First-principles data

formula & space group & method & remark & result \\
\hline
Cs2RbMgF5 & Immm & r²SCAN shifted to the HSE06 gap & - & energy at which direct absorption first reaches 1 per micrometre 7.85 eV; calculated energy difference ΔE (absorption onset minus band gap) 0.19 eV; energy at which direct absorption first reaches 10 per micrometre 8.53 eV; absorption coefficient at 589 nm from direct transitions 0.00 per μm; ideal solar cell efficiency η (thickness L = 0.5 μm, direct absorption) 0.0 % \\
Y$_6$Pt$_5$Au & Cmmm, No. 65 & r2SCAN & - & Y 4d orbital occupancy per atom 2.1; centre of gravity of the occupied Y 4d states with respect to the Fermi energy -3.01 eV; Pt 5d orbital occupancy per atom 9.0; centre of gravity of the occupied Pt 5d states with respect to the Fermi energy -3.48 eV; Au 5d orbital occupancy per atom 9.6; centre of gravity of the occupied Au 5d states with respect to the Fermi energy -5.28 eV \\
KUO$_2$(NO$_3$)$_3$ & C2/c, No. 15 & r²SCAN shifted to the HSE06 gap & - & long-wavelength limit of the optical refractive index n$_∞$ 1.66; ε$_∞$ 2.77; RI at 589 nm 1.69; birefringence in the long-wavelength limit 0.162; birefringence at a wavelength of 589 nm 0.181; Abbe no. 36 \\
LiEuCo4P4 & P4/mmm & r2SCAN & - & average Bader charge of Li 0.89 e; average Bader charge of Eu 1.38 e; average Bader charge of Co 0.09 e; average Bader charge of P -0.66 e \\
caesium manganese bromide & P6$_3$/mmc, No. 194 & r²SCAN+U+rVV10 & - & average Bader charge of Cs 0.86 e; average Bader charge of Mn 1.34 e; average Bader charge of Br -0.73 e \\
Sr$_3$Ir$_2$Ga$_3$ & Cmcm, No. 63 & r2SCAN & - & real part ε$_1$ of the complex permittivity for 633 nm light -0.23; imaginary dielectric function ε$_2$(633 nm) 15 \\
Cs$_3$P$_6$N$_{11}$ & P4$_1$32, No. 213 & r2SCAN & - & volume 15.2 A^3/atom \\
Sr$_2$PdGe & R3m, No. 160 & r²SCAN+rVV10 & - & average Bader charge of Sr 1.03 e; average Bader charge of Pd -1.10 e; average Bader charge of Ge -0.96 e \\
Rb2USb2Se6 & C2/m & r²SCAN+rVV10 & - & E above hull 14 meV per atom; atomization energy per atom 3.68 eV/atom; mass density 5.15 g/cm^3; ΔE$_f$ with SOC -0.992 eV/atom \\
Mo$_4$Fe$_3$ & P6/mmm, No. 191 & r2SCAN & - & unscreened Drude plasma frequency ħω_p 3.38 eV; lowest plasmon energy 10.22 eV; plasmonic figure of merit −ε′/ε″ at 633 nm 0.24; solar-weighted absorptance of an optically thick sample 31 %; luminous transmittance T$_{lum}$ for a 10 nm thin film 13 %; spectral extent of optical hyperbolicity 0.00 eV \\
K$_4$Au$_6$S$_5$ & P$\bar{6}$2c, No. 190 & r²SCAN+rVV10 shifted to the HSE06 gap & - & long-wavelength limit of the optical refractive index n$_∞$ 2.34; ε$_∞$ 5.49; RI at 589 nm 2.51; birefringence in the long-wavelength limit 0.123; birefringence at a wavelength of 589 nm 0.166; energy at which direct absorption first reaches 1 per micrometre 2.85 eV \\
KZr$_2$Te$_4$ & C2/m, No. 12 & r²SCAN+rVV10 & - & shortest Zr–Te bond length 2.91 angstrom; shortest K–Te bond length 3.46 angstrom \\
La$_2$NiPdCu & P2$_1$/m, No. 11 & r2SCAN & - & volume 21.9 A^3/atom \\
La$_2$Au$_2$Al$_3$ & C2/m, No. 12 & r2SCAN & - & Fermi-level density of states g(E$_F$) in the presence of SOC 0.57 per eV per atom \\
C14H17NO3 & P-1 & r²SCAN+rVV10 & - & EFG tensor eigenvalue V$_{zz}$ for N -7.66 ×10²¹ V/m²; EFG asymmetry parameter η at the N site 0.29; size of the N NMR quadrupolar coupling C$_Q$ 3.79 MHz; highest nuclear quadrupole resonance frequency of nitrogen 3.11 MHz \\
Ca$_2$Ni$_3$Cu$_4$ & Fmmm, No. 69 & r2SCAN & - & average volume of calcium atoms by Bader partitioning 12.4 Å^3; average volume of nickel atoms by Bader partitioning 14.2 Å^3; average volume of copper atoms by Bader partitioning 16.1 Å^3 \\
Cl$_{6}$GeMgRb$_{2}$ & Fm$\bar{3}$m & r²SCAN+rVV10 & - & shortest Mg–Cl bond length 2.48 angstrom; shortest Ge–Cl bond length 2.62 angstrom; shortest Rb–Cl bond length 3.60 angstrom \\
Rb$_3$Nb$_2$S$_{11}$ & P2$_1$/c, No. 14 & r²SCAN+rVV10 & - & average volume of rubidium atoms by Bader partitioning 28.3 Å^3; average volume of niobium atoms by Bader partitioning 12.2 Å^3; average volume of sulfur atoms by Bader partitioning 29.3 Å^3 \\
La$_3$Mg$_2$Zn & Cmmm, No. 65 & r2SCAN & - & resistivity × MFP, worst axis 21.7 ×10⁻¹⁶ Ω m² \\
C$_6$H$_{14}$Mn$_2$N$_2$O$_{10}$P$_2$ & P2$_1$/c, No. 14 & r²SCAN+rVV10 & - & N 2p orbital occupancy per atom 3.1; nitrogen 2p band centre (filled states only, valence band top at zero) -8.33 eV; H 1s orbital occupancy per atom 0.6; hydrogen 1s band centre (filled states only, valence band top at zero) -6.79 eV; Mn 3d orbital occupancy per atom 5.2; manganese 3d band centre (filled states only, valence band top at zero) -1.59 eV \\
CsTbTe$_2$ & P6$_3$/mmc, No. 194 & HSE06 & 4f levels left out & calculated E$_{gap}$ 1.92 eV \\
Ca(OH)Cl·4H$_2$O & P$\bar{1}$, No. 2 & r²SCAN+rVV10 & - & O 2p orbital occupancy per atom 5.1; oxygen 2p band centre (filled states only, valence band top at zero) -3.35 eV; H 1s orbital occupancy per atom 0.4; hydrogen 1s band centre (filled states only, valence band top at zero) -6.29 eV; Cl 3p orbital occupancy per atom 5.7; chlorine 3p band centre (filled states only, valence band top at zero) -0.45 eV \\
Y$_8$MgAg$_2$ & C2/m, No. 12 & r2SCAN & - & resistivity × MFP, worst axis 48.8 ×10⁻¹⁶ Ω m²; degree of spin polarization of the current -7 % \\
MnVO$_4$ & Cm, No. 8 & r²SCAN+U & - & electron density-of-states effective mass 8.2 m₀; N$_C$ (300 K) 5.9e+20 cm⁻³; separation between the lowest conduction band and the next one of the same spin 0.01 eV; hole mass 4.7 m₀; valence band DOS mass 8.5 m₀; effective density of states in the valence band at room temperature 6.2e+20 cm⁻³ \\